At the DFT (r2SCAN) level, the recoil ejection of TiO from the surface of initially bare TiN(100), then modified (N replaced by O: 8.4 per nm²) (kick along the outward normal to the group TiO as a whole with ligands that it shared with its neighbours, which has 2 Ti-N, 2 Ti-O and 4 O-Ti bonds to the surface and whose Ti lies 0.36 Å below the highest atom, 0.71 nm² cell at 0 K) shows a pre-recoil average Bader net charge of the nitrogen atoms bonded to it of -1.81 e, a pre-recoil average Bader net charge of the oxygen atoms bonded to it of -1.44 e and a pre-recoil average Bader net charge of the titanium atoms bonded to it of 1.66 e.